Computed values

Compound, Case, Method, Remark, Result
"Si3N4(0001) (β phase, OH: 6.0 nm⁻², NH: 6.0 nm⁻²)", "Al atom (bonded to 3 Cl, and to O of the surface) of intact adsorbed AlCl3, surface coverage 0.67 nm⁻²", r2SCAN on r2SCAN+rVV10 geometries, "the surface is metastable, as it has a lower form; a bond of the surface opens", net Bader charge of the aluminum atom in the ground state 2.42 e; Bader charge of Al with the core hole (hole charge included) 2.67 e; Bader electron gain ΔN of the adsorbate in response to core ionization (overestimates the transferred charge) 0.17
2H-AlN, "pair made of a zinc-on-aluminum substitution and a carbon-on-nitrogen substitution (Zn_Al–C_N), net charge 0 e", r²SCAN, the ground state's spin is unsure, average net Bader charge of 3 aluminum atoms at a distance of 2.4 Å from the defect centre 2.39 e; average net Bader charge of 3 nitrogen atoms at a distance of 2.5 Å from the defect centre -2.17 e; q_Bader(Al) for one atom 3.3 Å from the defect center 2.42 e; average net Bader charge of 3 nitrogen atoms at a distance of 3.9 Å from the defect centre -2.36 e; average net Bader charge of 3 aluminum atoms at a distance of 3.9 Å from the defect centre 2.41 e; q_Bader(N) for one atom 4.0 Å from the defect center -2.40 e
clean RuAl(110) slab, "surface Al atom (bonded to 6 Ru and 3 Al, and to 2 C of the adsorbate; 0.2 Å below the adsorbate-free surface's top heavy atom) beside intact adsorbed RuCp2, surface coverage 1.00 nm⁻²", r2SCAN on r2SCAN+rVV10 geometries, "partly dissociated, with a bond stretched by over 18%; at best metastable, as a reacted form is lower", net Bader charge of the aluminum atom in the ground state 2.06 e; Bader charge of Al with the core hole (hole charge included) 0.82 e
amorphous Al2O3 with 7.2 OH per nm², "surface Al atom (bonded to 4 O, and to N of the adsorbate; 1.8 Å below the adsorbate-free surface's top heavy atom) beside intact adsorbed Zr(NMe2)4, coverage 0.45 per nm²", r2SCAN on r2SCAN+rVV10 geometries, "one small patch, and a learned potential made the glass; the surface is metastable, as it has a lower form; at best metastable, as a reacted form is lower", net Bader charge of the aluminum atom in the ground state 2.50 e; Bader charge of Al with the core hole (hole charge included) 2.90 e